At the HSE06 on r2SCAN+rVV10 geometries level, a slab model of the orthorhombic Pca21 Hf0.5Zr0.5O2 (111) surface (free-standing, 3 cation layers) (polarized along c, alternating planes of hafnium and zirconium, 4 oxygen per 45 Å² of each face exchanged for 2 fluorine apiece) (remark: this method missed its lab check; it may have no barrier to the lower form; only metastable; the k-mesh can miss a band edge) shows an ionisation energy (from the bulk band edge, polarization's negative face) of 10.88 eV.

At the r2SCAN+rVV10 level, an M-phase (P21/c) Hf0.5Zr0.5O2 (-111) film with 6 layers of metal ions and vacuum on both sides (Hf and Zr in alternate planes, with 2 H2O taken up on each face, doped with 1 Ti for Hf per 44 Å² cell, dopants in the outermost cation layer at the face with the higher vacuum level before doping) (remark: not checked against measurements; sensitive to the arrangement of H; the k-mesh can miss a band edge) shows an ionisation energy (face with the higher vacuum level before doping) of 6.66 eV, an ionisation energy (face with the lower vacuum level before doping) of 6.51 eV, an electron affinity (face with the higher vacuum level before doping) of 3.19 eV, an electron affinity (face with the lower vacuum level before doping) of 3.03 eV and a calculated band gap (counting any surface states) of 3.47 eV.

According to r2SCAN+rVV10, an isolated AlN(10-10) slab of 6 cation planes built from the P6_3mc wurtzite phase (3×2 cell, bare, 1 Y_Al per 92 Å² cell, dopants in the second cation layer) (remark: not checked against measurements; the k-mesh can miss a band edge) has an ionisation energy (face near the dopants) of 5.60 eV, an ionisation energy (far face) of 5.85 eV, an electron affinity (face near the dopants) of 2.61 eV, an electron affinity (far face) of 2.87 eV and a calculated band gap (counting any surface states) of 2.98 eV.

At the r2SCAN+rVV10 level, a slab model of the orthorhombic Pca21 HfO2 (010) surface (free-standing, 6 cation layers) (polar axis c, 2×1 cell, bare, doped with 2 Al for Hf and 1 O vacancy per 53 Å² cell, dopants in the outermost cation layer at the face with the higher vacuum level before doping) (remark: not checked against measurements; the k-mesh can miss a band edge) shows an ionisation energy (face with the higher vacuum level before doping) of 7.81 eV, an ionisation energy (face with the lower vacuum level before doping) of 8.05 eV, an electron affinity (face with the higher vacuum level before doping) of 3.48 eV, an electron affinity (face with the lower vacuum level before doping) of 3.71 eV and a calculated band gap (counting any surface states) of 4.34 eV.

At the r2SCAN+rVV10 level, a (100)-cut slab of B1-GaN (Fm-3m) with 8 cationic layers and vacuum on both sides (2×2 lateral supercell (A = 36 Å²), top and bottom surfaces each carrying 3 H2O) (remark: the same calculation in HSE06 missed its lab check; it may have no barrier to the lower form; sensitive to the arrangement of H; only metastable; the k-mesh can miss a band edge) shows an ionisation energy (from the bulk band edge, mean of both faces) of 4.80 eV.

At the r2SCAN+rVV10 level, an M-phase (P21/c) ZrO2 (-111) film with 6 layers of metal ions and vacuum on both sides (with 2 H2O taken up on each face, doped with 1 Si for Zr per 44 Å² cell, dopants in the middle layers) (remark: not checked against measurements; sensitive to the arrangement of H; the k-mesh can miss a band edge) shows an ionisation energy (face with the higher vacuum level) of 6.68 eV, an ionisation energy (face with the lower vacuum level) of 6.22 eV, an electron affinity (face with the higher vacuum level) of 2.65 eV, an electron affinity (face with the lower vacuum level) of 2.18 eV and a calculated band gap (counting any surface states) of 4.04 eV.

According to r2SCAN+rVV10, a slab model of the orthorhombic Pca21 HfO2 (001) surface (free-standing, 2 cation layers) (polarization along c, H2O adsorbed on both sides, 2 per side per 26 Å² surface cell) (remark: the same calculation in HSE06 missed its lab check; it may have no barrier to the lower form; sensitive to the arrangement of H; only metastable; the k-mesh can miss a band edge) has an ionisation energy (from the bulk band edge, polarization's positive face) of 5.48 eV and an ionisation energy (from the bulk band edge, polarization's negative face) of 5.87 eV.

At the one-shot HSE06 on r2SCAN+rVV10 orbitals and geometries level, a (100)-cut slab of B1-MgO (Fm-3m) with 7 cationic layers and vacuum on both sides (3×3, bare, 1 Sr for Mg per cell (79 Å²), dopants in the topmost cation layer) (remark: not checked against measurements; the k-mesh can miss a band edge) shows an ionisation energy (face near the dopants) of 5.21 eV, an ionisation energy (far face) of 6.27 eV, an electron affinity (face near the dopants) of 0.90 eV, an electron affinity (far face) of 1.95 eV and a calculated band gap (counting any surface states) of 4.32 eV.

At the r2SCAN+rVV10 level, a slab model of the orthorhombic Pca21 ZrO2 (100) surface (free-standing, 6 cation layers) (polar along c, bare 1×2 cell, Ce-doped (1 Ce for Zr per 51 Å² cell), dopants at the outermost cation layer) (remark: not checked against measurements; the k-mesh can miss a band edge) shows an ionisation energy (face near the dopants) of 7.39 eV, an ionisation energy (far face) of 7.58 eV, an electron affinity (face near the dopants) of 5.27 eV, an electron affinity (far face) of 5.47 eV and a calculated band gap (counting any surface states) of 2.11 eV.

At the one-shot HSE06 on r2SCAN+rVV10 orbitals and geometries level, an isolated slab of 6 cation layers cleaved from bulk brookite TiO2 parallel to (010) (Miller indices referred to a 9.2 × 5.4 × 5.1 Å cell, 2 H2O adsorbed per 47 Å² surface cell on each side) (remark: not checked against measurements; sensitive to the arrangement of H; the k-mesh can miss a band edge) shows an ionisation energy (mean of both faces) of 7.92 eV.

According to one-shot HSE06 on r2SCAN+rVV10 orbitals and geometries, a slab model of the orthorhombic Pca21 HfO2 (111) surface (free-standing, 6 cation layers) (c as the polar axis, 1×2 supercell of area 90 Å², positive and negative faces capped with 2 OH⁻ and 2 H⁺ respectively, 1 Hf replaced by Si in the cation layer nearest the positive face) (remark: not checked against measurements; sensitive to the arrangement of H; the k-mesh can miss a band edge) has an ionisation energy (polarization's positive face) of 7.63 eV, an ionisation energy (polarization's negative face) of 7.05 eV, an electron affinity (polarization's positive face) of 2.01 eV, an electron affinity (polarization's negative face) of 1.44 eV and a calculated band gap (counting any surface states) of 5.61 eV.

According to one-shot HSE06 on r2SCAN+rVV10 orbitals and geometries, a free-standing (111) film of 5 cation layers cut from cubic (fluorite, Fm-3m) CeO2 (with 3 HF taken up on each face per 51 Å² cell) (remark: this method missed its lab check; sensitive to the arrangement of H; the k-mesh can miss a band edge) has an ionisation energy (from the bulk band edge, mean of both faces) of 8.50 eV.

According to r2SCAN+rVV10, a free-standing (0001) film of hexagonal La2O3, space group P-3m1, 4 cation layers thick (ε_∥ = -2% (biaxial), both faces clean, (hkl) in the 3.9 × 3.9 × 6.1 Å setting) (remark: the same calculation in HSE06 missed its lab check; the k-mesh can miss a band edge) has an ionisation energy (from the bulk band edge, mean of both faces) of 5.96 eV.

At the r2SCAN+rVV10 level, a free-standing (100) film of 6 cation layers cut from polar orthorhombic (Pca21) ZrO2 (polar axis c, 1×2 cell, bare, doped with 2 Dy for Zr and 1 O vacancy per 51 Å² cell, dopants in the middle layers) (remark: not checked against measurements; the doped film is only metastable; the k-mesh can miss a band edge; 4f levels left out) shows an ionisation energy (face with the higher vacuum level) of 7.58 eV, an ionisation energy (face with the lower vacuum level) of 7.26 eV, an electron affinity (face with the higher vacuum level) of 3.86 eV, an electron affinity (face with the lower vacuum level) of 3.55 eV and a calculated band gap (counting any surface states) of 3.72 eV.

According to r2SCAN+rVV10, a free-standing (100) film of 6 cation layers cut from β (C2/m) Ga2O3 (indexed on a 12.2 × 3.0 × 5.8 Å cell, 2×1 cell, bare, doped with 2 Zn for Ga and 1 O vacancy per 35 Å² cell, dopants in the middle layers) (remark: not checked against measurements; the k-mesh can miss a band edge) has an ionisation energy (face with the higher vacuum level) of 7.24 eV, an ionisation energy (face with the lower vacuum level) of 7.12 eV, an electron affinity (face with the higher vacuum level) of 4.73 eV, an electron affinity (face with the lower vacuum level) of 4.62 eV and a calculated band gap (counting any surface states) of 2.50 eV.

At the r2SCAN+rVV10 level, a slab model of the orthorhombic Pca21 ZrO2 (001) surface (free-standing, 6 cation layers) (P ∥ c, 1×2 supercell of area 53 Å², 2 OH⁻/H⁺ adsorbate pairs on the +/− polar faces, 2 Lu on Zr sites plus 1 V_O, dopants in the first cation layer at the − face) (remark: not checked against measurements; sensitive to the arrangement of H; the k-mesh can miss a band edge; 4f levels left out) shows an ionisation energy (polarization's positive face) of 6.43 eV, an ionisation energy (polarization's negative face) of 6.34 eV, an electron affinity (polarization's positive face) of 2.67 eV, an electron affinity (polarization's negative face) of 2.58 eV and a calculated band gap (counting any surface states) of 3.76 eV.

At the r2SCAN+rVV10 level, a freestanding (110)-oriented rutile GeO2 (P42/mnm) film 6 cation layers thick (2×1 supercell, non-passivated, 2 Al_Ge and 1 V_O in each 36 Å² cell, dopants placed in the outermost cation layer) (remark: not checked against measurements; the k-mesh can miss a band edge) shows an ionisation energy (face near the dopants) of 6.77 eV, an ionisation energy (far face) of 7.50 eV, an electron affinity (face near the dopants) of 5.26 eV, an electron affinity (far face) of 5.99 eV and a calculated band gap (counting any surface states) of 1.51 eV.

According to one-shot HSE06 on r2SCAN+rVV10 orbitals and geometries, an M-phase (P21/c) ZrO2 (-111) film with 6 layers of metal ions and vacuum on both sides (2×1 supercell, non-passivated, 2 Al_Zr and 1 V_O in each 89 Å² cell, dopants placed in the outermost cation layer) (remark: not checked against measurements; the k-mesh can miss a band edge) has an ionisation energy (face near the dopants) of 7.22 eV, an ionisation energy (far face) of 7.60 eV, an electron affinity (face near the dopants) of 2.12 eV, an electron affinity (far face) of 2.51 eV and a calculated band gap (counting any surface states) of 5.09 eV.

At the r2SCAN+rVV10 level, a freestanding GeO2 thin film with (100) surfaces and 6 cation layers derived from the orthorhombic α-PbO2-type structure (Pbcn) (Miller indices referred to a 4.3 × 5.3 × 4.8 Å cell, 1 H2O adsorbed per 25 Å² surface cell on each side) (remark: the same calculation in HSE06 missed its lab check; sensitive to the arrangement of H; the k-mesh can miss a band edge) shows an ionisation energy (from the bulk band edge, mean of both faces) of 8.12 eV.

According to one-shot HSE06 on r2SCAN+rVV10 orbitals and geometries, a free-standing (110) film of 8 cation layers cut from polar orthorhombic (Pca21) ZrO2 (polar axis c, with 3 × (O replaced by 2 F) on each face per 37 Å² cell) (remark: this method missed its lab check; it may have no barrier to the lower form; only metastable; the k-mesh can miss a band edge) has an ionisation energy (from the bulk band edge, mean of both faces) of 10.48 eV.

According to one-shot HSE06 on r2SCAN+rVV10 orbitals and geometries, a freestanding anatase (I41/amd) TiO2 (101) slab with 6 cation layers (2×1 supercell, non-passivated, 2 Gd_Ti and 1 V_O in each 39 Å² cell, dopants placed in the outermost cation layer) (remark: not checked against measurements; the k-mesh can miss a band edge; 4f levels left out) has an ionisation energy (face near the dopants) of 7.05 eV and an ionisation energy (far face) of 8.39 eV.

At the r2SCAN+rVV10 level, a slab model of the orthorhombic Pca21 Hf0.5Zr0.5O2 (010) surface (free-standing, 6 cation layers) (polar axis c, Hf and Zr in alternate planes, 2×1 cell, bare, doped with 2 Gd for Hf and 1 O vacancy per 53 Å² cell, dopants in the outermost cation layer) (remark: not checked against measurements; the k-mesh can miss a band edge; 4f levels left out) shows an ionisation energy (face near the dopants) of 6.30 eV, an ionisation energy (far face) of 8.08 eV, an electron affinity (face near the dopants) of 2.49 eV, an electron affinity (far face) of 4.27 eV and a calculated band gap (counting any surface states) of 3.80 eV.

According to r2SCAN+rVV10, a free-standing (010) film of 6 cation layers cut from polar orthorhombic (Pca21) Hf0.5Zr0.5O2 (polar axis c, Hf and Zr in alternate planes, 2×1 cell, bare, doped with 1 Ge for Hf per 53 Å² cell, dopants in the middle layers) (remark: not checked against measurements; the k-mesh can miss a band edge) has an ionisation energy (face with the higher vacuum level) of 8.14 eV, an ionisation energy (face with the lower vacuum level) of 7.90 eV, an electron affinity (face with the higher vacuum level) of 4.38 eV, an electron affinity (face with the lower vacuum level) of 4.14 eV and a calculated band gap (counting any surface states) of 3.76 eV.

According to one-shot HSE06 on r2SCAN+rVV10 orbitals and geometries, a freestanding (110)-oriented rutile GeO2 (P42/mnm) film 6 cation layers thick (dopants in the middle layers: 1 Si for Ge in a bare 2×1 cell of 36 Å²) (remark: not checked against measurements; the k-mesh can miss a band edge) has an ionisation energy (face with the higher vacuum level) of 9.12 eV, an ionisation energy (face with the lower vacuum level) of 9.07 eV, an electron affinity (face with the higher vacuum level) of 5.72 eV, an electron affinity (face with the lower vacuum level) of 5.66 eV and a calculated band gap (counting any surface states) of 3.40 eV.

At the r2SCAN+rVV10 level, a β-Ga2O3(001) slab in vacuum (5 cation layers, bulk space group C2/m) (indices based on a 12.2 × 3.0 × 5.8 Å unit cell, bare surfaces) (remark: the same calculation in HSE06 missed its lab check; the k-mesh can miss a band edge) shows an ionisation energy (from the bulk band edge, face with the higher vacuum level) of 9.68 eV.

At the one-shot HSE06 on r2SCAN+rVV10 orbitals and geometries level, an isolated Al2O3(010) slab of 9 cation layers built from the θ phase (C2/m) (indices based on a 11.8 × 2.9 × 5.6 Å unit cell, bare surfaces) (remark: not checked against measurements; the k-mesh can miss a band edge) shows an ionisation energy (mean of both faces) of 8.13 eV, an electron affinity (mean of both faces) of 3.40 eV and a calculated band gap (counting any surface states) of 4.73 eV.

At the one-shot HSE06 on r2SCAN+rVV10 orbitals and geometries level, an M-phase (P21/c) ZrO2 (001) film with 6 layers of metal ions and vacuum on both sides (2x1 cell, bare film, Ca-doped at 1 Zr sites with 1 O vacancy, cell area 54 Å², dopants in the 2nd cation layer) (remark: not checked against measurements; includes a move of the O vacancy to the surface; the k-mesh can miss a band edge) shows an ionisation energy (face near the dopants) of 7.70 eV, an ionisation energy (far face) of 8.86 eV, an electron affinity (face near the dopants) of 2.32 eV, an electron affinity (far face) of 3.48 eV and a calculated band gap (counting any surface states) of 5.38 eV.

At the one-shot HSE06 on r2SCAN+rVV10 orbitals and geometries level, a free-standing (111) film of 6 cation layers cut from monoclinic (P21/c) HfO2 (bare, doped with 1 Ti for Hf per 49 Å² cell, dopants in the middle layers) (remark: not checked against measurements; the k-mesh can miss a band edge) shows an ionisation energy (face with the higher vacuum level) of 7.93 eV, an ionisation energy (face with the lower vacuum level) of 7.72 eV, an electron affinity (face with the higher vacuum level) of 3.10 eV, an electron affinity (face with the lower vacuum level) of 2.90 eV and a calculated band gap (counting any surface states) of 4.83 eV.

At the one-shot HSE06 on r2SCAN+rVV10 orbitals and geometries level, a slab model of the orthorhombic Pca21 Hf0.5Zr0.5O2 (100) surface (free-standing, 6 cation layers) (P along c, Hf/Zr alternating planes, 1×2, bare, 1×Ca_Hf and 1×V_O per 51 Å² cell, dopants in cation layer 2 from the undoped film's lower-vacuum-level face) (remark: not checked against measurements; includes a move of the O vacancy to the surface; the k-mesh can miss a band edge) shows an ionisation energy (face with the higher vacuum level before doping) of 8.36 eV, an ionisation energy (face with the lower vacuum level before doping) of 8.05 eV, an electron affinity (face with the higher vacuum level before doping) of 2.97 eV, an electron affinity (face with the lower vacuum level before doping) of 2.67 eV and a calculated band gap (counting any surface states) of 5.38 eV.

At the r2SCAN+rVV10 level, a freestanding (100)-oriented rutile SnO2 (P42/mnm) film 6 cation layers thick (2×1 supercell of 30 Å², on each face 2 O sites each replaced by 2 F) (remark: the same calculation in HSE06 missed its lab check; the k-mesh can miss a band edge) shows an ionisation energy (from the bulk band edge, mean of both faces) of 9.81 eV.

At the r2SCAN+rVV10 level, a slab model of the orthorhombic Pca21 Hf0.5Zr0.5O2 (001) surface (free-standing, 6 cation layers) (polar axis c, Hf and Zr in alternating planes, 1×2 cell, with 2 OH⁻ on the positive face and 2 H⁺ on the negative face, doped with 2 Dy for Hf and 1 O vacancy per 53 Å² cell, dopants in the outermost cation layer at the positive face) (remark: not checked against measurements; includes a lasting rearrangement of the host; sensitive to the arrangement of H; the k-mesh can miss a band edge; 4f levels left out) shows an ionisation energy (polarization's positive face) of 6.45 eV, an ionisation energy (polarization's negative face) of 5.67 eV, an electron affinity (polarization's positive face) of 2.46 eV, an electron affinity (polarization's negative face) of 1.68 eV and a calculated band gap (counting any surface states) of 3.99 eV.